Calculations on Ag on Si's site in 4H-SiC (space group P63mc) (4H polytype, charge -1, spin 1, on the hexagonal site of Si, about C3v symmetry, nucleus: C with 4 Si at 1.88 to 1.89 Å, 2.91 Å from the atom with the most spin, mean of 3 alike) with DD-PBE0 on HSE06 geometries yield an isotropic ¹³C hyperfine coupling constant of 3.47 MHz, a dipolar ¹³C hyperfine coupling constant T (A∥ = a_iso + 2T) of 1.12 MHz and a N↑ − N↓ in the atom's Voronoi cell of 0.019 electrons.
Calculations on the nitrogen–aluminum complex (NC–AlC) in diamond (C) (charge -1, spin 1/2, about Cs symmetry, nucleus: C with 3 C at 1.49 to 1.50 Å, with the most spin) with DD-PBE0 on HSE06 geometries yield an isotropic ¹³C hyperfine coupling constant of 179 MHz, a dipolar ¹³C hyperfine coupling constant T (A∥ = a_iso + 2T) of 61.4 MHz and a N↑ − N↓ in the atom's Voronoi cell of 0.516 electrons.